Crystal	Symmetry	System	Theory	Remark	Result
H interstitial near the interface of a-SiO2 and the (-201) face of β-phase Ga2O3	-	0.1 Å into the β-Ga2O3 from interface 2, bonded to 1 O at charge +1, bonded to 1 Ga at charge -1, Fermi level at the VBM of β-Ga2O3, against H2 molecules	HISS	one site in one model; its depth differs with its charge; not checked against measurements	defect formation energy in charge state -1 4.70 eV
ZrSiO4	I41/amd	F on O's site next to a vacancy of O, charge -2, spin 1/2, about Cs symmetry, nucleus: Zr with 7 O at 2.23 to 2.79 Å and 1 Si at 2.52 Å, with the most spin	r2SCAN on HSE06 geometries	hardly checked against measurements for such a metal; much of the isotropic part may be the PAW potential's error; the isotropic part is numerically unsure by about 3 MHz; the orbital term is left out, and may be large; the isotropic part lacks core polarization; in a test radical the isotropic part was over 25% off the all-electron value	isotropic hyperfine parameter a for zirconium-91 69.2 MHz
reaction Ni(iPr-amd)2* → Ni(CH3CH(CH2)NC(CH3)NCH(CH3)CH3)(iPr-amd)* + H* on Ni/Si-terminated NiSi(010) (axes b < a < c)	-	iPr-amd: N,N'-diisopropylacetamidinate	optB88-vdW//rev-vdW-DF2	this method puts whole depositions too far uphill; the surface itself rearranges	surface reaction energy ΔE, each adsorbate in its own cell -1.42 eV
bilayer of HfSSe (Se-Hf-S from the bottom) on HfSSe (S-Hf-Se from the bottom) in AbC AcB stacking	-	stacking listed bottom to top, anions in uppercase	r2SCAN+rVV10	not checked against measurements	valence band edge Ev at the zone centre relative to the vacuum above the top surface -6.042 eV; fraction of the VBM probability density in layer 1 from the bottom 76 %; fraction of the VBM probability density in layer 2 from the bottom 24 %; conduction band edge at M with respect to the vacuum level above the slab -4.968 eV; layer-projected weight of the conduction band minimum (CBM) on layer 1 from the bottom 1 %; layer-projected weight of the conduction band minimum (CBM) on layer 2 from the bottom 99 %
tungsten carbide (WC)	#187	Ar trapped at a vacancy of C, argon with 6 W and 8 C in its coordination shell	r²SCAN	not checked against measurements; the small cell strains the interstitial, raising its energy	interstitial Ar–vacancy binding energy without zero-point correction (positive = attractive) 7.90 eV; E_bind(Ar_i–vacancy) incl. ZPE (attraction positive) 7.89 eV
H-covered Rh(100) at a coverage of 27.9 H atoms/nm², starting from the clean surface	-	reaction H(g) → H(surface), surface area of 1.15 nm² per cell	RPBE//r2SCAN+rVV10	r2SCAN+rVV10 missed its lab check; r2SCAN+rVV10's magnetism here may be an artefact	mean differential reaction energy over the range from zero to this coverage -2.48 eV
c-silicon	-	Sb on a lattice site adjacent to Bi on a lattice site, total magnetic moment 1 μB for q = +1 and 0 μB for q = 0	DD-r2SCAN	it has rearranged away from the named sites; the pair isn't bound at some charges; one vibration describes it poorly; from an extrapolated curve; such barriers missed their lab check, and real ones can be far lower	classical barrier for electron capture at charge state +1 (configuration-coordinate diagram) 0.02 eV
amorphous phase of InGaZnO4 (270 K/ps quench)	-	O atom (bonded to 2 In and 1 Ga; to 2 In, 1 Ga and 1 Zn without the defect; 2.75 Å from the defect) at interstitial H (charge +1; as a hydroxyl; nearest metals Zn at 2.6 Å, In at 2.6 Å, In at 2.7 Å, Zn at 2.9 Å and Ga at 3.2 Å)	r²SCAN	not checked against measurements; a learned potential made the glass; includes a lasting rearrangement of the glass; without the cell's charged background, about 0.2 eV higher per unit of positive charge; with the core hole its sign may differ	initial-state contribution to the O 1s binding energy shift from the average over O atoms in the defect-free film -0.15 eV; initial-state chemical shift of the O 1s XPS binding energy from the same atom's defect-free value -0.59 eV